Calculations on the reactant complex for gas-phase abstraction from WOCl4 by GeH3 to give WOCl3 and GeH3Cl (doublet state) with ωB97X-D3(BJ) yield a S − S(separated reactants) at 298 K and 1 bar of -138.7 J/(mol K), an additional inter-reactant W–Ge bond distance of 3.08 Å, a W-Ge MBO (additional reactant–reactant bond) of 0.34, a total Hirshfeld charge of the reactant 1 fragment of -0.09 e and a fragment spin population of reactant 1 of 0.34.